First-principles data

We ran r²SCAN on Lu2S2Te (Immm, No. 71) (remark: without LO-TO splitting) and found that its highest phonon wavenumber at q = 0 (without LO–TO splitting) is 323 1/cm.
We ran optB88-vdW on PtPd2Rh3O6 (C2/m, No. 12) (remark: doubtful: it includes the strain energy of another functional's geometry) and found that its enthalpy of mixing ΔH_mix from the R-3m end members RhPdO2 and RhPtO2 is 1.057 meV per atom.
We ran PET-OMat-S (machine-learned potential) on Cu2W2NbTa3 (Pmm2, No. 25) and found that its formation energy from the elements is 0.04 eV/atom.
We ran optB88-vdW on IrRbS2 (R-3m, No. 166) and found that its mean atomic volume is 21.3 Å³ per atom.
We ran MACE-MPA-0 (machine-learned potential) on Sn2YMg (P4/mmm, No. 123) and found that its single-crystal elastic constant C44 is 27.84 GPa, its isotropic Poisson ratio (VRH) is 0.300, its longitudinal sound speed in the polycrystalline material is 3.868 km/s, its transverse wave speed cT in a polycrystalline solid is 2.066 km/s and its Debye temperature from elastic wave velocities is 236.2 K.
When HgBa2O3 (R-3m, No. 166) is calculated with MACE-MPA-0 (machine-learned potential), the arithmetic mean of the Voigt and Reuss shear moduli is 13.41 GPa, the Young's modulus (Voigt–Reuss–Hill average) is 37.32 GPa, the single-crystal elastic constant C11 is 73.46 GPa, the single-crystal elastic constant C12 is 40.73 GPa, the single-crystal elastic constant C13 is 44.54 GPa and the single-crystal elastic constant C33 is 123.5 GPa.
When cubic boron phosphide (-1.6% strain applied along the [001] axis) is calculated with r²SCAN, the lowest q = 0 optical phonon frequency ν_opt (minus sign if imaginary) is 825.9 1/cm.
We ran RS-DDH on NbScSrBaO6 (Cm, No. 8) ((001)-plane biaxial strain: +0.5%) and found that its theoretical bandgap energy is 4.83 eV.
We ran PET-MAD-S 1.6 (machine-learned potential) on In3AlPSb3 (P3m1) (remark: without LO-TO splitting) and found that its highest phonon wavenumber at q = 0 (without LO–TO splitting) is 343 1/cm.
When NiAuIn (F-43m) is calculated with PBEsol, the B0 is 121 GPa.
When PtRh2Nb (P4/mmm, No. 123) is calculated with HSE06, the electronic density of states near the Fermi level (within about 0.2 eV) is 0.560 states/eV per atom and the mean magnitude of the group velocity on the Fermi surface is 4.324 10⁵ m/s.
We ran evGW@r²SCAN on Sb4Se4BrCl3 (P3m1, No. 156) (-3.6% [1-100] uniaxial strain, lateral dimensions fixed) and found that its theoretical bandgap energy is 1.54 eV.
When SrCdIn2Sn (I4mm) is calculated with HSE06 (remark: doubtful: it includes the strain energy of another functional's geometry), the formation energy from the elements is -0.33 eV/atom.
When Sc7ZrAs4 (I-42m, No. 121) is calculated with PBEsol, the lowest q = 0 optical phonon frequency ν_opt (minus sign if imaginary) is 112.4 1/cm.
When ordered Hf0.5Zr0.5Ni (Amm2, No. 38) is calculated with revTPSS (remark: doubtful: it includes the strain energy of another functional's geometry), the formation energy from the elements is -0.47 eV/atom.
We ran r²SCAN on VHf3C4 (Pm-3m, No. 221) and found that its cell length a is 4.536 Å, its mass per unit volume is 11.29 g cm⁻³ and its average nearest-neighbor distance is 2.268 Å.